DFT results

monoclinic Ba4Si3Br2 (P2_1/m, No. 11) by r2SCAN+rVV10 => shear modulus 13 GPa, Young's modulus 34 GPa
hexagonal Sn3La5 (P6_3/mcm, No. 193), no spin by r2SCAN => shear modulus 27.5 GPa, Young's modulus 69.1 GPa
HfIrGe (Pnma), no spin by r2SCAN => shear modulus 95.9 GPa, Young's modulus 250 GPa
YHf3N4 (P63/mmc) by r2SCAN => shear modulus 161 GPa, Young's modulus 396 GPa
monoclinic In2GeSb2 (C2/m, No. 12) by r2SCAN+rVV10 => shear modulus 10 GPa, Young's modulus 28 GPa
orthorhombic AlIn2N3 (Cmc2_1, No. 36) by r2SCAN => shear modulus 77 GPa, Young's modulus 200 GPa
rhombohedral Al7Au3Sm (R-3c, No. 167) by r2SCAN => shear modulus 71 GPa, Young's modulus 177 GPa
lepidocrocite (ferric oxyhydroxide) (Cmc2_1, No. 36) by r2SCAN+U+rVV10 => shear modulus 51 GPa, Young's modulus 132 GPa
Sr3Al2P4 (C2/c) by r2SCAN => shear modulus 33 GPa, Young's modulus 83 GPa
tetragonal VZn2O4 (P4_122, No. 91) by r2SCAN => shear modulus 61 GPa, Young's modulus 164 GPa
rhombohedral WHfLi2O6 (R3, No. 146) by r2SCAN => shear modulus 87 GPa, Young's modulus 213 GPa
lanthanum hafnium oxide pyrochlore by r2SCAN => shear modulus 94.7 GPa, Young's modulus 241 GPa